Calculated properties

Compound, Space group, Case, Method, Result
rhombohedral Y5Sn3N8, No. 166, -, r2SCAN, average DOS within approximately ±0.4 eV of the Fermi level 0.427 states/eV per atom
Zr4NiGa, P4/mcc, at 9 GPa, rev-vdW-DF2, average DOS within approximately ±0.4 eV of the Fermi level 1.159 states/eV per atom
tetragonal V10MnCuSi4, No. 121, -, LDA, average DOS within approximately ±0.4 eV of the Fermi level 0.765 states/eV per atom
orthorhombic Mn2CoSi3, No. 65, [100] axis strained uniaxially by +3%, PBEsol, average DOS within approximately ±0.4 eV of the Fermi level 0.659 states/eV per atom; maximum spin magnetic moment on a single atom 1.605 μ_B; longitudinal stress in uniaxial tension (+) or compression (−) 7.270 GPa
trigonal Hf2ZrNbS8, No. 156, pressure: 4 GPa, r2SCAN+D3(BJ), average DOS within approximately ±0.4 eV of the Fermi level 0.218 states/eV per atom
tetragonal Na2ScRuO6, No. 139, -, vdW-DF, average DOS within approximately ±0.4 eV of the Fermi level 0.395 states/eV per atom
PuSi, Pnma, -, PBEsol, average DOS within approximately ±0.4 eV of the Fermi level 2.723 states/eV per atom; spin polarisation near the Fermi level 81.81 %; maximum spin magnetic moment on a single atom 4.932 μ_B
trigonal Ir2CoPdSi2, No. 156, -1% (0001) biaxial strain, r2SCAN, "average DOS within approximately ±0.4 eV of the Fermi level 0.495 states/eV per atom; spin polarisation near the Fermi level -25.25 %; maximum spin magnetic moment on a single atom 1.650 μ_B; strain energy 3.116 meV atom⁻¹; average in-plane normal stress (+ tensile, − compressive) -3.651 GPa"